Calculated properties

Crystal & System & Method & Remark & Transition level above valence band of β-Ga2O3 (+2/+1) [eV] & Transition level below conduction band of β-Ga2O3 (+2/+1) [eV] & Transition level above valence band of amorphous Al2O3 (+2/+1) [eV] & Transition level below conduction band of amorphous Al2O3 (+2/+1) [eV] \\
\hline
missing O atom near the interface of noncrystalline Al₂O₃ with the β-Ga₂O₃(-201) surface & d = 4.4 Å from interface 2 into a-Al₂O₃, local coordination 3 × Al & hybrid DFT (HSE06) & one site in one model; a nearby site is lower; a lower state of another sort isn't counted; a lower structure may be missing; this method missed its lab check & 4.05 & 0.14 & 3.34 & 2.10 \\